Calculated properties

formula; space group; case; method; defect formation enthalpy ΔHf [eV]
BaGeSi3O9; No. 40; neutral O vacancy, O-rich; DFT-r2SCAN; 3.7